Simulation summary

[r²SCAN+rVV10] MnP-type vanadium arsenide, non-spin-polarized: density = 6.96 g cm⁻³, E_coh = 4.59 eV per atom, density of states at the Fermi energy = 0.406 per eV per atom [experiment: VAs (Pnma): density = 6.28 g/cm³]
[r²SCAN] BaO₈P₂Sr₂ (#166): density = 4.81 g cm⁻³, signed distance to the hull of all other phases (positive above) = 13 meV/atom, E_coh = 5.85 eV per atom
[r²SCAN] Co₅Fe (#65): density = 8.72 g cm⁻³, signed distance to the hull of all other phases (positive above) = 7 meV/atom, E_coh = 4.78 eV per atom, density of states at the Fermi energy = 0.76 per eV per atom
[r²SCAN+rVV10] Hf₃Li₄S₈ (#166): density = 4.91 g cm⁻³, signed distance to the hull of all other phases (positive above) = 75 meV/atom, E_coh = 5.10 eV per atom
[r²SCAN] nickel nitride (Ni₃N) (#182): density = 8.22 g cm⁻³, signed distance to the hull of all other phases (positive above) = 31 meV/atom, E_coh = 4.66 eV per atom, density of states at the Fermi energy = 0.53 per eV per atom [experiment: Ni3N (hexagonal, P6322): density = 7.66 g/cm³]
[r²SCAN] CuGa₃Sc₂ (#25): density = 5.90 g cm⁻³, signed distance to the hull of all other phases (positive above) = 31 meV/atom, E_coh = 4.01 eV per atom, density of states at the Fermi energy = 0.58 per eV per atom
[r²SCAN] ReTiW₂ (#71): density = 16.14 g cm⁻³, signed distance to the hull of all other phases (positive above) = 28 meV/atom, E_coh = 7.25 eV per atom, density of states at the Fermi energy = 0.44 per eV per atom
[r²SCAN] Ti5GeSi2 (Cmcm): density = 4.91 g cm⁻³, signed distance to the hull of all other phases (positive above) = -2 meV/atom, E_coh = 5.37 eV per atom, density of states at the Fermi energy = 0.50 per eV per atom
[r²SCAN+D4] thorium oxyselenide (ThOSe) (#129): density = 9.50 g cm⁻³, signed distance to the hull of all other phases (positive above) = -103 meV/atom [experiment: density = 9.61 g/cm³ (PbFCl type, directly measured density)]
[r²SCAN] Hf₇NiO₁₆Sr (#1): density = 8.83 g cm⁻³, signed distance to the hull of all other phases (positive above) = 81 meV/atom, E_coh = 7.34 eV per atom
[r²SCAN] Al₂Fe₃Si₃ (#2): density = 5.31 g cm⁻³, signed distance to the hull of all other phases (positive above) = -14 meV/atom, E_coh = 4.69 eV per atom
[r²SCAN+rVV10] BaMg₂S₃ (#71): density = 3.41 g cm⁻³, signed distance to the hull of all other phases (positive above) = 25 meV/atom, E_coh = 4.44 eV per atom
[r²SCAN] O₆SnTa₂ (#62): density = 7.73 g cm⁻³, signed distance to the hull of all other phases (positive above) = 55 meV/atom, E_coh = 6.71 eV per atom
[rev-vdW-DF2] silicon diselenide (SiSe₂) (#164): density = 4.75 g cm⁻³, signed distance to the hull of all other phases (positive above) = 67 meV/atom [experiment: SiSe2 (phase not stated): density = 3.665 g/cm³]
[r²SCAN] ordered Ga₀.₂Al₀.₈Sb (#160): density = 4.46 g cm⁻³, signed distance to the hull of all other phases (positive above) = 1 meV/atom, E_coh = 3.25 eV per atom
[r²SCAN] In₇Pd₃ (#229): density = 8.69 g cm⁻³, signed distance to the hull of all other phases (positive above) = -24 meV/atom, E_coh = 3.37 eV per atom, density of states at the Fermi energy = 0.17 per eV per atom